| Compound | Method | Valence offset (film less substrate) [eV] | Conduction offset (film less substrate) [eV] |
|---|---|---|---|
| chalcopyrite ZnSnSb2 (110) deposited on monoclinic As2Se3 (010) | r²SCAN+rVV10 with HSE06 band edges | 1.13 | -0.47 |